DFT results

AlRe2 (I4/mmm), paired Re and Al vacancies | PBEsol (remark: the same calculation in r2SCAN missed its lab check on diffusion in compounds; a lower path may exist) | basal-plane migration energy 2.15 eV | activation enthalpy of diffusion perpendicular to c, ΔHf + ΔHm, at stoichiometry and 300 °C 7.77 eV | c-axis migration barrier 4.49 eV | c-axis diffusion activation energy Q, E_f + Em, stoichiometric composition at 300 °C 10.11 eV | activation energy for c-axis migration, measured from the lowest-lying metastable configuration on the path 4.34 eV
reaction ZrHCl3(g) + e⁻ → ZrCl3⁻(g) + H(g) | PBE0-D3(BJ)//ωB97X-D3(BJ) (remark: not checked against measurements; a ground state's spin is unsure) | 0 K thermochemical threshold energy 1.51 eV